Computed values

TiS3 (titanium trisulphide) [P21/m, monoclinic], (10-2)-oriented surface
functional: r2SCAN+rVV10
surface formation energy: 0.36 J/m²

LaGaSn [P3m1, trigonal], (11-22)-oriented surface
functional: r2SCAN+rVV10
surface formation energy: 1.01 J/m²

Mg3Te2Se [Cc], (33-1) surface
functional: r2SCAN+rVV10
surface formation energy: 0.51 J/m²

Sr3Nb2O7 [Cmcm, orthorhombic], (100)-oriented surface
functional: r2SCAN
surface formation energy: 0.83 J/m²